First-principles data

r2SCAN+SOC gives positive charge carriers (holes) in BaGa<sub>2</sub>GeSe<sub>6</sub> (P1, No. 1) a S (900 K, doping 1e+18 cm⁻³) of 760 μV K⁻¹, a S (900 K, doping 1e+19 cm⁻³) of 562 μV K⁻¹, a S (900 K, doping 1e+20 cm⁻³) of 365 μV K⁻¹ and a S (900 K, doping 1e+21 cm⁻³) of 176 μV K⁻¹.
HSE06+SOC gives positive charge carriers (holes) in HfTi<sub>3</sub>O<sub>8</sub> (P-1, No. 2) a S (900 K, doping 1e+18 cm⁻³) of 797 μV K⁻¹, a S (900 K, doping 1e+19 cm⁻³) of 598 μV K⁻¹, a S (900 K, doping 1e+20 cm⁻³) of 400 μV K⁻¹ and a S (900 K, doping 1e+21 cm⁻³) of 206 μV K⁻¹.
r2SCAN+SOC predicts that CB electrons in CaAgSeF (P4/nmm, No. 129) has a S (900 K, doping 1e+18 cm⁻³) of -493 μV K⁻¹, a S (900 K, doping 1e+19 cm⁻³) of -298 μV K⁻¹ and a S (900 K, doping 1e+20 cm⁻³) of -128 μV K⁻¹.
r2SCAN+SOC gives positive charge carriers (holes) in SrHgO<sub>2</sub> (R-3m, No. 166) a S (900 K, doping 1e+18 cm⁻³) of 825 μV K⁻¹, a S (900 K, doping 1e+19 cm⁻³) of 627 μV K⁻¹, a S (900 K, doping 1e+20 cm⁻³) of 430 μV K⁻¹ and a S (900 K, doping 1e+21 cm⁻³) of 248 μV K⁻¹.
r2SCAN+SOC predicts that CB electrons in In<sub>2</sub>GeTe (I-42d, No. 122) (remark: The undoped crystal's own electrons and holes change the coefficient by 10 μV/K or more up to 10¹⁸ per cm³ at 600 K and up to 10¹⁸ at 900 K, and the second set's often at heavier doping and lower temperature too. Those values hang on the gap, and on giving electrons and holes the same relaxation time. r2SCAN usually makes a gap too narrow. HSE06 gives these bands a gap of 0.36 eV) has a S (900 K, doping 1e+18 cm⁻³) of -98 μV K⁻¹ and a S (900 K, doping 1e+19 cm⁻³) of -100 μV K⁻¹.
HSE06+SOC predicts that positive charge carriers (holes) in ilmenite AgSbO<sub>3</sub> has a S (900 K, doping 1e+18 cm⁻³) of 844 μV K⁻¹, a S (900 K, doping 1e+19 cm⁻³) of 646 μV K⁻¹, a S (900 K, doping 1e+20 cm⁻³) of 447 μV K⁻¹ and a S (900 K, doping 1e+21 cm⁻³) of 248 μV K⁻¹.
r2SCAN+SOC predicts that electrons in FeP4 (C2221) (remark: The undoped crystal's own electrons and holes change the coefficient by 10 μV/K or more up to 10¹⁸ per cm³ at 900 K, and the second set's often at heavier doping and lower temperature too. Those values hang on the gap, and on giving electrons and holes the same relaxation time. r2SCAN usually makes a gap too narrow. HSE06 gives these bands a gap of 1.81 eV) has a S (900 K, doping 1e+18 cm⁻³) of -624 μV K⁻¹, a S (900 K, doping 1e+19 cm⁻³) of -566 μV K⁻¹, a S (900 K, doping 1e+20 cm⁻³) of -372 μV K⁻¹ and a S (900 K, doping 1e+21 cm⁻³) of -190 μV K⁻¹.
HSE06+SOC predicts that positive charge carriers (holes) in ZnMoN<sub>2</sub> (P6<sub>3</sub>mc, No. 186) has a S (900 K, doping 1e+18 cm⁻³) of -50 μV K⁻¹, a S (900 K, doping 1e+19 cm⁻³) of 248 μV K⁻¹ and a S (900 K, doping 1e+20 cm⁻³) of 181 μV K⁻¹.
HSE06+SOC gives CB electrons in Sn<sub>2</sub>P<sub>2</sub>S<sub>6</sub> (R-3, No. 148) a S (900 K, doping 1e+18 cm⁻³) of -730 μV K⁻¹, a S (900 K, doping 1e+19 cm⁻³) of -532 μV K⁻¹, a S (900 K, doping 1e+20 cm⁻³) of -333 μV K⁻¹ and a S (900 K, doping 1e+21 cm⁻³) of -134 μV K⁻¹.
r2SCAN+SOC gives positive charge carriers (holes) in BaPbF<sub>6</sub> (R-3, No. 148) (remark: The holes are so heavy that they may hop rather than move in bands, which the calculation assumes) a S (900 K, doping 1e+18 cm⁻³) of 964 μV K⁻¹, a S (900 K, doping 1e+19 cm⁻³) of 766 μV K⁻¹, a S (900 K, doping 1e+20 cm⁻³) of 568 μV K⁻¹ and a S (900 K, doping 1e+21 cm⁻³) of 370 μV K⁻¹.
r2SCAN+SOC predicts that holes in IrSbS4 (C2/m) (remark: The undoped crystal's own electrons and holes change the coefficient by 10 μV/K or more up to 10¹⁸ per cm³ at 900 K, and the second set's often at heavier doping and lower temperature too. Those values hang on the gap, and on giving electrons and holes the same relaxation time. r2SCAN usually makes a gap too narrow. HSE06 gives these bands a gap of 1.78 eV) has a S (900 K, doping 1e+18 cm⁻³) of 669 μV K⁻¹, a S (900 K, doping 1e+19 cm⁻³) of 595 μV K⁻¹, a S (900 K, doping 1e+20 cm⁻³) of 399 μV K⁻¹ and a S (900 K, doping 1e+21 cm⁻³) of 202 μV K⁻¹.
HSE06+SOC gives positive charge carriers (holes) in SrCaZnSb<sub>2</sub> (Cmc2<sub>1</sub>, No. 36) a S (900 K, doping 1e+18 cm⁻³) of 34 μV K⁻¹, a S (900 K, doping 1e+19 cm⁻³) of 274 μV K⁻¹ and a S (900 K, doping 1e+20 cm⁻³) of 158 μV K⁻¹.
r2SCAN+SOC gives positive charge carriers (holes) in Y<sub>2</sub>Ru<sub>3</sub>Ge<sub>5</sub> (Ibam, No. 72) (remark: The undoped crystal's own electrons and holes change the coefficient by 10 μV/K or more up to 10²⁰ per cm³ at 300 K, up to 10²¹ at 600 K and up to 10²¹ at 900 K, and the second set's often at heavier doping and lower temperature too. Those values hang on the overlap, and on giving electrons and holes the same relaxation time. HSE06 gives these bands no gap) a S (900 K, doping 1e+18 cm⁻³) of 10 μV K⁻¹, a S (900 K, doping 1e+19 cm⁻³) of 10 μV K⁻¹, a S (900 K, doping 1e+20 cm⁻³) of 11 μV K⁻¹ and a S (900 K, doping 1e+21 cm⁻³) of 20 μV K⁻¹.
r2SCAN+SOC gives positive charge carriers (holes) in NaPO<sub>3</sub>NH<sub>3</sub> (P6<sub>3</sub>, No. 173) (remark: The holes are so heavy that they may hop rather than move in bands, which the calculation assumes) a S (900 K, doping 1e+18 cm⁻³) of 850 μV K⁻¹, a S (900 K, doping 1e+19 cm⁻³) of 652 μV K⁻¹, a S (900 K, doping 1e+20 cm⁻³) of 453 μV K⁻¹ and a S (900 K, doping 1e+21 cm⁻³) of 252 μV K⁻¹.
HSE06+SOC predicts that positive charge carriers (holes) in Na<sub>2</sub>Si<sub>2</sub>O<sub>5</sub> (P2<sub>1</sub>/c, No. 14) (remark: The holes are so heavy that they may hop rather than move in bands, which the calculation assumes) has a S (900 K, doping 1e+18 cm⁻³) of 861 μV K⁻¹, a S (900 K, doping 1e+19 cm⁻³) of 663 μV K⁻¹, a S (900 K, doping 1e+20 cm⁻³) of 464 μV K⁻¹ and a S (900 K, doping 1e+21 cm⁻³) of 265 μV K⁻¹.
HSE06+SOC predicts that holes in La3ZnAlS7 (P63) has a S (900 K, doping 1e+18 cm⁻³) of 704 μV K⁻¹, a S (900 K, doping 1e+19 cm⁻³) of 506 μV K⁻¹, a S (900 K, doping 1e+20 cm⁻³) of 310 μV K⁻¹ and a S (900 K, doping 1e+21 cm⁻³) of 130 μV K⁻¹.